Simulation summary

KNaCd2Sb2 (P-3m1), (11-20) surface, 7.2 Å film; GGA-PBEsol; density of states within about 0.2 eV of the Fermi energy 0.059 states/eV per atom
LaY4Se5 (R-3m), (11-20) surface, 4.0 Å film; GGA-PBEsol; surface energy γ 0.98 J m⁻²
Fe5Co2Ni (Pm), neutral Ni vacancy, 32-atom cell; HSE; density of states within about 0.4 eV of the Fermi energy 0.327 states/eV per atom; DOS spin polarization near EF -32.32 %; total spin moment ms of the cell 76.35 μB; maximum local spin moment 3.159 μB
MgMn2Pd5 (I4/mmm), neutral Mg vacancy, 32-atom cell, from the pure elements; r²SCAN; E_f 2.86 eV
InGaSe₃ (C2/m), free-standing 2D crystal, 2 layers; rVV10; cleavage energy Ecl 0.39 J m⁻²
Bi₅Sb₃O₁₄ (P1̄); HSE (remark: doubtful: it includes the strain energy of another functional's geometry); Bi₄O₇–Sb₄O₇ mixing energy (P1̄ endmembers as reference) -46.48 meV per atom
CaMgGe (P4/nmm); DFT-LDA (remark: doubtful: it includes the strain energy of another functional's geometry); formation energy from the elements -0.58 eV/atom
Ca2AgIn8 (P4/mmm), Ge substituting for In (site 2 of 3), 1 in 32; HSE; density of states within about 0.4 eV of the Fermi energy 0.375 states/eV per atom
Nb₂WSi₆ (C222); WC; density of states within about 0.4 eV of the Fermi energy 0.305 states/eV per atom
Sr₂N₂F (C2/c), (010) facet, 8.4 Å film; r²SCAN; vacuum work function 2.06 eV
Mg₄La₅Al (P4/mmm), (110) facet, 10.9 Å film; HSE12s (remark: doubtful: it includes the strain energy of another functional's geometry); surface energy γ 0.83 J m⁻²
La₂PtCuGe₄ (Amm2), (010) facet, 6.5 Å film; r²SCAN; average nearest-neighbor distance ⟨dNN⟩ 2.604 Å; slab thickness between the outermost nuclei 4.821 Å; minimum atomic pair distance r_min 2.395 Å
Zr₃PtPd₂Al₃ (P6̄2m), (101̄0) facet, 6.0 Å film; r²SCAN; calculated electronic band gap 0.00 eV
Mn3Rh2Pt (P-3m1), (10-10) surface, 7.4 Å film; GGA-PBEsol; calculated electronic band gap 0.00 eV
CaMgAu₂ (R3̄m), (112̄0) facet, 11.6 Å film; GGA-PBEsol; surface energy γ 0.90 J m⁻²
Ga3Al3P4As2 (Cm), neutral P vacancy (site 2 of 4), 36-atom cell; DD-r2SCANH (remark: doubtful); total spin moment ms of the cell 0.000 μB; maximum local spin moment 0.000 μB